DFT (r2SCAN) gives the (11-20) surface plane of RbGeO6I [P312] (film 10.1 angstroms in thickness) an E_vac − E_VBM of 6.7 eV.